r2SCAN meta-GGA run on tetragonal lanthanum lead oxide (La4Pb2O) [I4/mmm, tetragonal], uniaxial [100] strain of -2.4% finished: V/N = 30.2 Å³ per atom
HSE06 hybrid DFT run on trigonal Ta2CuCS2 [P3m1, trigonal] finished: softest optical mode frequency at q = 0 (negative if unstable) = 80.63 cm^-1
DFT-LDA run on hexagonal RhCo6Pt intermetallic [P-6m2, hexagonal] finished: average DOS within approximately ±0.2 eV of the Fermi level = 0.961 states/eV per atom, spin polarisation of the electronic states near the Fermi level = -21.37 %, largest on-site spin moment = 1.715 Bohr magnetons
DFT (PBEsol) run on hexagonal strontium palladium antimonide (SrPdSb) [P63/mmc, hexagonal] finished: average DOS within approximately ±0.2 eV of the Fermi level = 0.903 states/eV per atom
DFT (PBEsol) run on trigonal Sr3Al3Ge2TaO14 [P321, trigonal] finished: static dielectric constant κ = 12.7
r2SCAN meta-GGA run on monoclinic trilithium vanadate [P2/c, monoclinic], cell parameters taken from Li3NbO4 finished: hole effective mass (harmonic mean over directions) = 1.657 m0
r2SCAN meta-GGA run on orthorhombic sodium indium chloride (NaIn2Cl3) [Immm, orthorhombic] finished: conduction-band effective mass = 0.43 m0
DSH run on monoclinic SbInO3 [Cm, monoclinic] (remark: doubtful: the result may have an error that comes from the set-up or the analysis) finished: median optical transition energy E_med = 10.04 eV
r2SCAN meta-GGA run on InTeO3H [P-1] finished: onset energy of strong light absorption (abs. coeff. 10/μm) = 3.610 eV, optical reflectance for 589 nm light = 14.55 %, real refractive index (589 nm) = 2.233, k at 589 nm = 0.001, real refractive index (193 nm) = 2.103, k at 193 nm = 1.311
optPBE-vdW run on tetragonal rubidium scandium bismuth selenide (Rb2Sc2Bi2Se) [I4/mmm, tetragonal] finished: V/N = 35.4 Å³ per atom
r2SCAN meta-GGA run on MnPt3O6 [Cmmm] (remark: not the ground state) finished: V/N = 11.4 Å³ per atom
DFT (PBEsol) run on orthorhombic Cu2HgSnSe2S2 [Fmm2, orthorhombic], -0.8% isotropic strain within the (001) plane finished: V/N = 22.4 Å³ per atom